Calculated properties

Compound	Space group	Case	Functional	Remark	Result
SiH4 adsorbed on Ru(10-15) precovered with 2.4 Me-amd per nm²	-	1.69 nm² cell, Me-amd: N,N'-dimethylacetamidinate	rev-vdW-DF2	an adsorbed state may be short-lived; only a state on top of the layer, and a chemisorbed one may have been missed; it may split as it lands	q_ads (Bader) -0.02 e; work function change upon adsorption, ΔΦ 0.11 eV; highest adsorbate normal-mode frequency (harmonic approximation) 2176 cm⁻¹
bond scission step RhCl₃* → RhCl₂* + Cl* on the Al/Rh-terminated (110) facet of RhAl at an initial coverage of 11.9 H* per nm²	-	1.01 nm² cell	harmonic transition-state theory on r2SCAN+rVV10//rev-vdW-DF2	the same calculation in rev-vdW-DF2 missed its lab check on clean surfaces' barriers; it may split as it lands; may be too fast, as any rise to the separated fragments isn't counted	lg(k_fwd/s⁻¹) at 200 °C 7.6; lg(k_fwd/s⁻¹) at 300 °C 8.6; lg(k_fwd/s⁻¹) at 400 °C 9.2
AlN with dual cation substitution by Zn (12.5%) and W (4.17%) in the layered-hexagonal (h-BN-type) phase, layers held planar	-	stress-free, one quasi-random Al40Zn6W2N48 cell	r2SCAN+rVV10	-	mean Bader net atomic charge on aluminum 2.52 e; mean Bader net atomic charge on zinc 1.15 e; mean Bader net atomic charge on tungsten 2.54 e; mean Bader net atomic charge on nitrogen -2.35 e
P diffusion along the Σ5 (210)[001] symmetric tilt grain boundary in fcc Rh	-	-	DFT-PBEsol	the same calculation in r2SCAN missed its lab check	diffusion barrier of the P_RhV_Rh pair along [001] 1.17 eV; diffusion barrier of the P_RhV_Rh pair along [12̄0] 1.62 eV; Em(P_i) along [001], interstitial or interstitialcy 1.52 eV; Em(P_i) along [12̄0], interstitial or interstitialcy 1.95 eV
an intermediate of the gas-phase insertion YCl3 + SiF2 → Y(SiClF2)Cl2	-	singlet, with both the old and the new bonds, off the path	PBE0-D3(BJ)//ωB97X-D3(BJ)	not checked against measurements	H(298 K) − ΣH(free reactants, 298 K) -112.5 kJ mol⁻¹
diamond-cubic germanium	Fd3̄m	(B_Ge + Si_Ge) complex, at the measured lattice, charge -1, C3v symmetry, local vibrational mode: the 2nd highest of 4, 2-fold degenerate	DFT-PBEsol	-	harmonic vibrational frequency (64-site supercell, single k-point) 536 cm⁻¹
non-crystalline In-Zn oxide of metal composition In:Zn = 2:1	-	In atom (bonded to 6 O at 2.11 to 2.25 Å), defect-free, quenched sample 7	HSE06 on r2SCAN geometries	such values missed their lab check, which had only other elements; a learned potential made the glass	nuclear quadrupole interaction constant C_Q(¹¹⁵In) 126 MHz
C	Fd-3m	Be on C's site, charge +1, spin 3/2, about Td symmetry, nucleus: C with 4 C at 1.54 Å, 4.36 Å from the atom with the most spin, mean of 12 alike	r2SCAN on HSE06 geometries	-	atomic spin population (Voronoi partitioning) 0.002 electrons
reaction SiCH3* → CH3* + Si* on Co/Si-terminated CoSi(100) precovered with 6.8 N per nm²	-	1.17 nm² cell	harmonic transition-state theory on rev-vdW-DF2	this method missed its lab check on clean surfaces' barriers; the surface itself rearranges; the layer rearranges into a lower form than its reference; the layer has a lower arrangement that the search missed; counts from the reactant's rearranged layer; may include a further rebuilding of the surface	lg(k_fwd/s⁻¹) at 200 °C 1.3; lg(k_fwd/s⁻¹) at 300 °C 3.2; lg(k_fwd/s⁻¹) at 400 °C 4.6
Si₃Ge (P-4m2) with a substitutional B concentration of 3.8×10²⁰/cm³ (1.04% of Si lattice sites)	-	ordered alloy, periodic array of neutral dopants, site beside 4 Si, at the undoped r2SCAN lattice, site symmetry -42m, no spin-orbit coupling	LAK on r2SCAN geometries	not checked against measurements; another form is close in energy, and other methods may prefer it	doping-induced valence band edge shift (aligned at the host cores) 0.047 eV; Bloch character retained by the valence band edge 99 %; B contribution to the valence band maximum 1.1 %; dopant-induced CB edge shift (host-core reference) 0.018 eV; retained spectral weight at the conduction band minimum (CBM) 100 %; boron character of the conduction band edge 0.0 %
second intermediate state on the reaction path for Hf–O bond rupture by H₃PO₄ in water-solvated Hf(OH)₃-OHf(OH)₃ (cluster model for HfO₂)	-	4 further explicit waters, etchant at 1 mol/L, a path on which the metal first binds the new group; at this point: with the bond whole and a new group other than water on the metal	B3LYP-D4/C-PCM	-	Hf-O bond distance (bond to the leaving group) 2.407 Å
Cu(cyclo[CCH2CH2CHCHCH2CH2CH])(hfac) adsorbed on Al/Cu-terminated θ-CuAl2(101)	-	hfac: hexafluoroacetylacetonate	rev-vdW-DF2	this method missed its lab check	formation energy referenced to solid Cu and gas-phase CH₄, H₂O, HF and H₂ 15.90 eV
free-standing (111)-cut slab of CaF₂-type CeO₂ (Fm-3m) containing 5 cation planes	-	with 1 × (O replaced by 2 Cl) on each face per 51 Å² cell	LDA on r2SCAN+rVV10 geometries	not checked against measurements	surface energy σ (mean of both faces, relative to the crystal and free HCl and H2O at 0 K) 0.41 J/m²; energy relative to the bulk cubic (fluorite, Fm-3m) phase and free HCl and H2O at 0 K 130.9 meV per cation; reaction energy ΔEr of the pristine film with HCl, releasing H₂O, per O replaced by 2 Cl (negative if favourable) -1.936 eV; absolute value of the vacuum-level discontinuity across the film 0.00 eV
the aqueous equilibrium [Sc(C4H4O6)(H2O)4]⁺ ⇌ [Sc(C4H3O6)(H2O)4] + H⁺	-	ligand, in any protonation state: L-tartrate	PBE0-D3(BJ)/SMD//B3LYP-D4 with 12 explicit outer waters	the same calculation in ωB97M-V/SMD missed its lab check; the method's mean absolute error on like measurements is 2.2 log units	acidity constant pK_a at 25 °C 2.2
slab model of the tetragonal Hf₀.₅Zr₀.₅O₂ (101) surface (P42/nmc, free-standing, 6 cation layers)	-	indexed on a 3.6 × 3.6 × 5.2 Å cell, Hf and Zr in alternate planes, 1×2 cell, bare, doped with 2 La for Hf and 1 O vacancy per 90 Å² cell, dopants in the middle layers	r2SCAN+rVV10	not checked against measurements; the doped film is only metastable	avg. effective CN of La 7.95; ⟨d_bond⟩ of La 2.425 Å; ⟨q_Bader⟩ of La 2.16 e; distance between the two closest La atoms 7.22 Å; shortest La–V_O distance 4.13 Å; average change in host bond vectors far from the dopant sites 0.13 Å
alpha-Al2O3	R-3c	interstitial Pt, charge -1, spin 1/2, about C1 symmetry, nucleus: Al with 5 O at 1.84 to 1.94 Å, 2.29 Å from the atom with the most spin	PBEsol on HSE06 geometries	this charge is never the stable one; the isotropic part lacks core polarization	²⁷Al isotropic hyperfine coupling constant 167 MHz; ²⁷Al anisotropic hyperfine constant b (A∥ = a + 2b) 8.32 MHz